Calculated properties

Compound  Space group  Theory  Result
RbCr$_3$O$_5$  P2$_1$/m  HSE  calculated smallest valence-to-conduction band separation at the same k-point 3.56 eV
Fe$_2$CoRhPd  I4mm  r²SCAN  net magnetic moment μ 1.87 μ_B/atom